DFT results

V2Se8I [I422] by PBE -> ΔH_f -0.45 eV/atom
BaTi2SnS6 [P4/mmm, No. 123], at the lattice parameters of PbTi2SnS6 by PBE (remark: doubtful) -> density of states within about 0.2 eV of the Fermi energy 0.247 states/eV per atom
Al2AsSb [R3m] by LDA -> ΔH_f -0.26 eV/atom
Fe2Co2PtNi3 [Pmm2, No. 25] by SevenNet-0 (machine-learned potential) -> B_0 182 GPa
Mg3Al2O6 [R3m, No. 160], (0001) in-plane biaxial strain of +0.8% by r2SCAN+D4 (remark: doubtful) -> reciprocal of the direction-averaged inverse hole effective mass 2.482 m_e
PdNiTe4 [P2/m] by PBE+D3(BJ) -> cell length a 5.074 Å, b-axis length 3.929 Å, c 6.867 Å, ρ 8.193 g/cm^3, mean nearest-neighbour (NN) spacing 2.606 Å, lattice parameter β (conventional cell) 90.34 degrees
ZrPtSi2 [Pmn21, No. 31], under biaxial strain of +2.4% in the (010) plane, other dimensions fixed by vdW-DF-cx -> density of states within about 0.2 eV of the Fermi energy 0.319 states/eV per atom
Ta2S5 [Pmmn, No. 59] by PBE -> ρ 3.929 g/cm^3, mean nearest-neighbour (NN) spacing 2.271 Å, cell length a 4.606 Å, b-axis length 14.53 Å, c 6.598 Å, smallest separation between any tantalum atom and another atom 2.147 Å
GeSiO4 [Cmmm], +1% uniaxial strain along [001] by PBEsol -> lowest ω_opt(Γ) (< 0 if imaginary) 178.3 cm^-1
wurtzite AlP [P63mc] by PET-OMat-S (machine-learned potential) -> Hill-averaged shear modulus G_H 46.33 GPa, Young's modulus (Voigt–Reuss–Hill average) 117.2 GPa, single-crystal elastic constant C11 150.8 GPa, single-crystal elastic constant C12 59.42 GPa, single-crystal elastic constant C13 39.01 GPa, single-crystal elastic constant C33 171.6 GPa
Ru2Pt [P-3m1, No. 164] by LAK -> density of states within about 0.2 eV of the Fermi energy 0.994 states/eV per atom, Fermi-surface average of v_F 5.470 10⁵ m/s
AgSn2 [P6/mmm, No. 191], P = 6 GPa by AM05 -> calculated bandgap 0.00 eV